Compound	Space group	Theory	Result
cubic Rb2AgSbCl6	-	HSE06 under pressure (with r²SCAN+rVV10's cells and pressures)	HSE06 bandgap deformation potential dE_g/dlnV 2.69 eV; derivative of the minimum direct HSE06 bandgap with respect to ln V 0.80 eV
K1 Li1 Te1	P6_3/mmc	HSE06 under pressure (with r²SCAN's cells and pressures)	HSE06 bandgap deformation potential dE_g/dlnV -3.95 eV; derivative of the minimum direct HSE06 bandgap with respect to ln V -3.95 eV
half-Heusler TiPdSn	-	HSE06 under pressure (with r²SCAN's cells and pressures)	HSE06 bandgap deformation potential dE_g/dlnV -0.90 eV; derivative of the minimum direct HSE06 bandgap with respect to ln V -2.47 eV
LiCuO	I4/mmm	HSE06 under pressure (with r²SCAN's cells and pressures)	HSE06 bandgap deformation potential dE_g/dlnV 2.37 eV; derivative of the minimum direct HSE06 bandgap with respect to ln V 1.51 eV
Cs2SnO3	Cmcm	HSE06, on r²SCAN+rVV10's cells	HSE06 bandgap deformation potential dE_g/dlnV -4.47 eV; HSE06 gap pressure coefficient ∂Eg/∂p 88.9 meV per GPa
Hf1 Li1 Se3 Tl1	Cmcm	HSE06 under pressure (with r²SCAN's cells and pressures)	HSE06 bandgap deformation potential dE_g/dlnV 3.01 eV; derivative of the minimum direct HSE06 bandgap with respect to ln V 3.32 eV; absolute value of dE_g/d ln V in HSE06 3.01 eV
Rb2AgIrBr6	P-3m1	HSE06 under pressure (with r²SCAN+rVV10's cells and pressures)	HSE06 bandgap deformation potential dE_g/dlnV 2.49 eV; derivative of the minimum direct HSE06 bandgap with respect to ln V 2.51 eV
Au1 Cl2 Tl1	I4/mcm	HSE06 under pressure (with r²SCAN's cells and pressures)	HSE06 bandgap deformation potential dE_g/dlnV 5.52 eV; derivative of the minimum direct HSE06 bandgap with respect to ln V 5.52 eV
Cs2Te (cesium telluride)	Pnma	HSE06 under pressure (with r²SCAN's cells and pressures)	HSE06 bandgap deformation potential dE_g/dlnV -2.56 eV; derivative of the minimum direct HSE06 bandgap with respect to ln V -2.56 eV
C2 N4 Sr3 Te1	P-3m1	HSE06 under pressure (with r²SCAN's cells and pressures)	HSE06 bandgap deformation potential dE_g/dlnV 2.45 eV; derivative of the minimum direct HSE06 bandgap with respect to ln V 2.45 eV